DFT results

Calculations on Co$_{5}$Ir$_{3}$Nb$_{4}$ (P2/m) with DFT (PBEsol) yield a mean distance from Co to its 6 nearest neighbours of 2.409 Å and a mean distance from Ir to its 6 nearest neighbours of 2.474 Å.